Simulation summary

According to r2SCAN+rVV10, orthorhombic PbSn2Te3 (Cmc21, orthorhombic) has a formation enthalpy of -0.32 eV/atom. According to r²SCAN, hexagonal Ni5O4S (P63/mmc, hexagonal) has a formation enthalpy of -0.94 eV/atom. At the MS2 level, orthorhombic YIrCu (Imma, orthorhombic) shows a formation enthalpy of -0.53 eV/atom. At the r2SCAN+U level, SmBiV2W2O12 (Pc) shows a formation enthalpy of -2.49 eV/atom. According to r²SCAN, ZrNb2 (P-3m1) has a formation enthalpy of 0.07 eV/atom. At the r2SCAN+rVV10 level, monoclinic Sn4PS2Cl (C2, monoclinic) shows a formation enthalpy of -0.40 eV/atom. As measured, XeF2 (solid, I4/mmm) has a formation enthalpy of -39.2 kcal/mol (298 K). According to HSE06+D3, XeF2 (I4/mmm) (no spin) has a formation enthalpy of -0.62 eV/atom. According to r²SCAN, α-PrIr2Si2 has a formation enthalpy of -1.13 eV/atom.